At the DFT-r2SCAN level, the Eu3NbO6(10-1) surface [P21/c, monoclinic] (O-terminated, with O and O beneath) shows a tensile surface stress τ averaged over in-plane directions of 3.1 N/m.

At the r2SCAN+U+rVV10 level, V3ICl7 [P3m1, trigonal] shows an interlayer distance in the bulk crystal of 6.10 Å and a closest atomic contact between neighboring layers of 3.63 Å.

At the DFT-HSE06 level, the La3MnFeS7(11-20) surface [P63, hexagonal] (La-terminated, with LaS2 beneath, from the bulk band edges) shows an electron affinity of 2.17 eV.

At the DFT-r2SCAN level, the (110) surface of titanite (CaTiSiO5) [C2/c, monoclinic] (O-terminated, with CaSiO beneath) shows an occupied surface-state level above the bulk VBM of 0.85 eV and a tensile surface stress τ averaged over in-plane directions of 2.0 N/m.

According to r2SCAN+U, hollandite KCr4O8 has a formation enthalpy of -2.19 eV atom⁻¹.

According to r2SCAN+rVV10, a neutral magnesium monovacancy in AgMg2AlTe4 [I-42m, tetragonal] (magnesium-rich environment) has a formation energy E_f of 3.90 eV.

According to r2SCAN with HSE06 band edges, phosphorus incorporated on the silicon sublattice in wurtz-stannite Cu2HgSiSe4 has a no. of unpaired electrons for defect charge +1 of 0.00 and a no. of unpaired electrons for defect charge 0 of 1.

At the DFT-HSE06 level, the SrMg2P2(10-12) surface [P-3m1, trigonal] (P-terminated, with Mg beneath, from the bulk band edges) shows an IP of 4.81 eV.